Simulation summary

Q: What does scalar-relativistic r²SCAN give for a two-atom system of uncharged F and Au in free space (unrestricted formalism, lowest electronic state obtained)?
A: The difference between the numbers of majority- and minority-spin electrons at 0.6 Å is 0.00, the difference between the numbers of majority- and minority-spin electrons at 0.7 Å is 0.00, the difference between the numbers of majority- and minority-spin electrons at 0.8 Å is 0.00, the difference between the numbers of majority- and minority-spin electrons at 0.9 Å is 0.00, the difference between the numbers of majority- and minority-spin electrons at 1 Å is 0.00 and the difference between the numbers of majority- and minority-spin electrons at 1.1 Å is 0.00.